- amorphous InGaZnO4 of low density (4.75 g/cm³), Zn atom (bonded to 4 O; 3.24 Å from the defect) at interstitial H (charge -1; as a hydroxyl; nearest metals Zn at 2.6 Å, In at 2.7 Å, Ga at 2.7 Å, Zn at 2.8 Å and Ga at 2.9 Å): HSE06 on r2SCAN geometries (remark: such values missed their lab check; a learned potential made the glass; metals trap two of the electrons, and in HSE06 such forms are almost never as stable as charge +1; includes a lasting rearrangement of the glass) quadrupole coupling C_Q of ⁶⁷Zn 30.2 MHz